{"compound": "monoclinic Ca2YF7", "space_group": "C2/c, monoclinic", "method": "DFT (PBEsol)", "volumetric mass density [g/cm^3]": 3.98}
{"compound": "Ti2InC MAX phase", "method": "DFT (r2SCAN)", "volumetric mass density [g/cm^3]": 6.15, "energy relative to competing phases [meV per atom]": -45, "cohesive energy (E_coh) [eV per atom]": 5.64, "density of states at the Fermi energy [per eV per atom]": 0.28, "expt.": "density = 6.2 g/cm³ (theoretical density from lattice parameters)"}
{"compound": "monoclinic SrCaSi2N4", "space_group": "Pc, monoclinic", "method": "DFT (r2SCAN)", "volumetric mass density [g/cm^3]": 3.95, "cohesive energy (E_coh) [eV per atom]": 5.42}
{"compound": "monoclinic Cs2TlBiBr6", "space_group": "C2/m, monoclinic", "method": "r2SCAN+rVV10", "volumetric mass density [g/cm^3]": 4.88, "energy relative to competing phases [meV per atom]": 37, "cohesive energy (E_coh) [eV per atom]": 2.90}
{"compound": "hexagonal LiBaSb", "space_group": "P63/mmc, hexagonal", "method": "DFT (PBE)", "volumetric mass density [g/cm^3]": 4.58, "energy relative to competing phases [meV per atom]": -89, "cohesive energy (E_coh) [eV per atom]": 3.03}
{"compound": "monoclinic LiLuO2", "space_group": "Cm, monoclinic", "method": "DFT (r2SCAN)", "volumetric mass density [g/cm^3]": 7.54, "energy relative to competing phases [meV per atom]": 8, "cohesive energy (E_coh) [eV per atom]": 6.07}
{"compound": "tetragonal Cs5Pt4Tl", "space_group": "I-4, tetragonal", "method": "DFT (PBE)", "volumetric mass density [g/cm^3]": 6.66, "energy relative to competing phases [meV per atom]": 205, "cohesive energy (E_coh) [eV per atom]": 2.62}
{"compound": "tetragonal ThNi9Si4", "space_group": "I4/mcm, tetragonal", "method": "DFT (r2SCAN)", "volumetric mass density [g/cm^3]": 8.47, "energy relative to competing phases [meV per atom]": -16, "cohesive energy (E_coh) [eV per atom]": 5.35, "density of states at the Fermi energy [per eV per atom]": 0.60}